| Formula | System | Functional | Remark | Gibbs free energy of activation ΔG‡ at 25 °C for the greatest climb from the reactants or any previously reached minimum [kJ mol⁻¹] | Base-10 logarithm of the per-bond Eyring rate (s⁻¹) in neat water at 25 °C |
|---|---|---|---|---|---|
| aqueous cleavage of the Si-N bond of Si(OH)2-NH in the ring Si(OH)2NH(SiH2NH) (a cluster model of silicon nitride) by water | 3 further explicit waters, in pure water, associative path | LC-ωPBE-D3(BJ)/SMD//B3LYP-D4 | this method missed its lab check; ωB97M-V's Si-N barriers are far below those from measured etch rates | 46.4 | 4.7 |